DFT results

| Crystal | Space group | System | Functional | Remark | Result |
|---|---|---|---|---|---|
| MgCu3Zn9 | P-1 | neutral Mg-on-Zn antisite (14-fold site), 26-atom cell, from the pure elements | DFT-PBEsol | - | formation energy -0.06 eV |
| CoPtCuAl5 | P4mm, No. 99 | - | HSE12s | - | theoretical electronic band gap 0.00 eV |
| HfAs(001) surface | Cmcm, No. 63 | t_film = 4.4 Å | optB86b-vdW | doubtful: it includes the strain energy of another functional's geometry | specific surface energy 1.51 J m-2 |
| Ni5AsTe2 | Fmmm | - | rev-vdW-DF2 | - | V/N 16.2 Å^3/atom |